First-principles data

According to r2SCAN+rVV10, monoclinic Ta<sub>3</sub>Te<sub>5</sub> [P2<sub>1</sub>/m, no. 11] has a cell volume per atom of 25.7 A^3/atom.